Relaxed structures from a DFT study of the reaction Cl(g) + H* → HCl(g) (abstraction by a radical) at a surface Si atom on H-covered 3C-SiC(001)-2×1

They can include metastable forms and reference structures, such as a clean host or a free molecule. Learned potentials proposed many of the starting structures, and made any amorphous part.

A slab (C48ClH32Si64, net moment 1 μB), relaxed in r2SCAN+rVV10 with the first 48 atoms held:
145
Lattice="12.311 0 0 0 12.311 0 0 0 25" pbc="T T F"
H 1.539 1.739 6
H 4.617 1.739 6
H 7.694 1.739 6
H 10.772 1.739 6
H 1.539 4.416 6
H 4.617 4.416 6
H 7.694 4.416 6
H 10.772 4.416 6
H 1.539 7.895 6
H 4.617 7.895 6
H 7.694 7.895 6
H 10.772 7.895 6
H 1.539 10.572 6
H 4.617 10.572 6
H 7.694 10.572 6
H 10.772 10.572 6
Si 1.539 1.21 7.393
Si 4.617 1.21 7.393
Si 7.694 1.21 7.393
Si 10.772 1.21 7.393
Si 1.539 4.946 7.393
Si 4.617 4.946 7.393
Si 7.694 4.946 7.393
Si 10.772 4.946 7.393
Si 1.539 7.365 7.393
Si 4.617 7.365 7.393
Si 7.694 7.365 7.393
Si 10.772 7.365 7.393
Si 1.539 11.101 7.393
Si 4.617 11.101 7.393
Si 7.694 11.101 7.393
Si 10.772 11.101 7.393
C 0 1.539 8.399
C 3.078 1.539 8.399
C 6.156 1.539 8.399
C 9.233 1.539 8.399
C 0 4.617 8.399
C 3.078 4.617 8.399
C 6.156 4.617 8.399
C 9.233 4.617 8.399
C 0 7.694 8.399
C 3.078 7.694 8.399
C 6.156 7.694 8.399
C 9.233 7.694 8.399
C 0 10.772 8.399
C 3.078 10.772 8.399
C 6.156 10.772 8.399
C 9.233 10.772 8.399
Si 3.089 0 9.526
Si 6.143 0 9.526
Si 9.246 0 9.526
Si 12.3 0 9.526
Si 3.088 3.078 9.456
Si 6.145 3.077 9.454
Si 9.244 3.077 9.454
Si 12.301 3.078 9.456
Si 3.089 6.156 9.528
Si 6.144 6.157 9.525
Si 9.245 6.157 9.525
Si 12.299 6.156 9.528
Si 3.089 9.233 9.457
Si 6.146 9.232 9.459
Si 9.243 9.232 9.459
Si 12.299 9.233 9.457
C 1.539 3.08 10.536
C 7.694 3.077 10.528
C 1.539 9.233 10.535
C 7.694 9.226 10.542
C 1.539 0.001 10.575
C 4.615 0.001 10.625
C 7.694 -0.001 10.571
C 10.774 0.001 10.625
C 4.617 3.077 10.584
C 10.772 3.077 10.584
C 1.539 6.156 10.58
C 4.618 6.158 10.63
C 7.694 6.159 10.574
C 10.771 6.158 10.63
C 4.619 9.233 10.588
C 10.77 9.233 10.588
Si 1.539 1.552 11.624
Si 7.694 1.551 11.618
Si 1.539 4.604 11.63
Si 7.694 4.606 11.611
Si 1.539 7.709 11.629
Si 7.694 7.697 11.639
Si 1.539 10.76 11.624
Si 7.694 10.76 11.621
Si 4.616 1.55 11.716
Si 10.773 1.55 11.716
Si 4.616 4.602 11.712
Si 10.773 4.602 11.712
Si 4.618 7.71 11.721
Si 10.771 7.71 11.721
Si 4.617 10.763 11.716
Si 10.772 10.763 11.716
C 6.192 4.602 12.74
C 9.196 4.603 12.74
C 6.174 10.769 12.75
C 9.215 10.769 12.75
C 0.02 1.546 12.759
C 3.058 1.546 12.759
C 6.175 1.545 12.753
C 9.213 1.545 12.753
C 0.013 4.61 12.765
C 3.065 4.61 12.765
C 0.015 7.704 12.764
C 3.063 7.704 12.764
C 6.183 7.703 12.781
C 9.205 7.703 12.781
C 0.02 10.767 12.759
C 3.058 10.767 12.759
Si 0.348 0.001 13.79
Si 2.73 0.001 13.79
Si 6.503 -0.001 13.783
Si 8.885 -0.001 13.783
Si 0.347 3.077 13.808
Si 2.73 3.077 13.808
Si 6.506 3.074 13.797
Si 8.883 3.074 13.797
Si 6.353 6.146 13.802
Si 9.037 6.146 13.802
Si 0.362 6.158 13.786
Si 2.716 6.158 13.786
Si 0.348 9.237 13.809
Si 2.73 9.237 13.809
Si 6.509 9.256 13.819
Si 8.88 9.256 13.819
H 5.341 6.004 14.858
H 10.051 6.004 14.856
H 3.439 0.001 15.094
H 5.794 0.001 15.087
H 9.595 0.001 15.087
H 11.949 0.001 15.094
H 3.444 3.074 15.11
H 5.784 3.092 15.094
H 9.605 3.092 15.094
H 11.945 3.074 15.11
H 3.322 6.166 15.138
H 12.068 6.166 15.139
H 3.444 9.237 15.11
H 11.945 9.238 15.11
H 5.776 9.29 15.105
H 9.613 9.29 15.105
Cl 7.697 6.932 15.785
